| compound | symmetry | method | net moment [μB/atom] |
|---|---|---|---|
| Ba2SiH6 | P3m1 | r²SCAN | 0.00 |